Simulation summary

When AgCu3Al6 (P3m1) is calculated with SevenNet-0 (machine-learned potential), the stiffness matrix element C44 is 17.90 GPa, the isotropic Poisson ratio (VRH) is 0.444, the longitudinal sound velocity v$_{l}$ (polycrystalline) is 4.838 km s⁻¹, the transverse elastic wave velocity in the polycrystal is 1.530 km s⁻¹ and the elastic Debye temperature θ$_{D}$ is 206.9 K.
When ordered Sn$_{0.5}$Si$_{0.5}$C$_{3}$ (Amm2) is calculated with rSCAN, the calculated energy gap is 0.00 eV.
We ran AM05 on WAu$_{3}$ (Pmmn) (+1.5% uniaxial strain along [010]) and found that its calculated energy gap is 0.00 eV.
When Li$_{2}$CdSiS$_{3}$Te (Cm) is calculated with HSE06, the cell volume per atom is 22.7 Å³ per atom.